Computed values

Formula  Case  Theory  Remark  Result
C adsorbed on Si-terminated TaSi$_{2}$(10-12)  C at its most stable site, 1.0 atoms/nm²  rev-vdW-DF2  -  maximum host-atom displacement 0.48 Å; energy cost of distorting the host lattice 1.04 eV
TS for inward diffusion of O at Rh(100)  the most weakly bound atom of an adsorbed layer of 10.4 O atoms/nm² (6 per cell), with the others left on the surface, between its most stable site up to 2.15 Å deep and that 2.15 to 4.3 Å deep  rev-vdW-DF2  the layer reconstructs the surface, and other reconstructions may be lower  largest atomic displacement in the host lattice caused by all the cell's oxygen atoms together 1.90 Å; lattice distortion energy of the host per cell, induced by all O atoms together 4.72 eV
F/NiSi(111) (Ni–Si-terminated surface)  axes b < a < c, 1.3 F atoms/nm², most stable site  rev-vdW-DF2  -  maximum host-atom displacement 0.07 Å; energy cost of distorting the host lattice 0.05 eV
transition state for diffusion of O into the Si-terminated tetragonal MoSi2(112) surface  O coverage 1.2 atoms/nm², between the most stable subsurface sites at depths of up to 2.15 Å and 2.15–4.3 Å  rev-vdW-DF2  -  maximum host-atom displacement 0.60 Å; energy cost of distorting the host lattice 1.46 eV
N/Al$_{3}$Sc(111) (Al–Sc-terminated surface)  N at its most stable site, 1.1 atoms/nm²  rev-vdW-DF2  -  maximum host-atom displacement 0.27 Å; energy cost of distorting the host lattice 0.33 eV
the transition state for diffusion of H into the Sc-terminated ScSi(010) surface  axes c < a < b, 1.7 H atoms/nm², between its most stable site up to 2.15 Å deep and that 2.15 to 4.3 Å deep  rev-vdW-DF2  run without spin, though it may be magnetic  maximum host-atom displacement 0.15 Å; energy cost of distorting the host lattice 0.12 eV
O adsorbed on Si-terminated CoSi$_{2}$(111)  O at its most stable site, 2.0 atoms/nm²  rev-vdW-DF2  -  maximum host-atom displacement 0.21 Å; energy cost of distorting the host lattice 0.23 eV
atomic oxygen incorporated interstitially just below the Si-terminated (011) facet of IrSi  axes b < a < c, 1.3 O atoms/nm², most stable site up to 2.15 Å deep  rev-vdW-DF2  -  maximum host-atom displacement 0.72 Å; energy cost of distorting the host lattice 2.11 eV
atomic carbon incorporated interstitially just below the Si-terminated (111) facet of NiSi$_{2}$  C in its lowest-energy position at depths up to 2.58 Å, 2.0 atoms nm⁻²  rev-vdW-DF2  -  maximum host-atom displacement 1.16 Å; energy cost of distorting the host lattice 1.40 eV
TS for inward diffusion of N at Ru(10-10)  N coverage 1.4 atoms/nm², between the most stable subsurface sites at depths of up to 2.15 Å and 2.15–4.3 Å  rev-vdW-DF2  -  maximum host-atom displacement 0.41 Å; energy cost of distorting the host lattice 1.82 eV
atomic nitrogen on Ir(100)  N at its most stable site, 1.7 atoms/nm²  rev-vdW-DF2  the real surface reconstructs, unlike this one  maximum host-atom displacement 0.07 Å; energy cost of distorting the host lattice 0.16 eV
TS for inward diffusion of B at Ta(110)  B coverage 1.6 atoms/nm², between the most stable subsurface sites at depths of up to 2.15 Å and 2.15–4.3 Å  rev-vdW-DF2  -  maximum host-atom displacement 0.49 Å; energy cost of distorting the host lattice 2.11 eV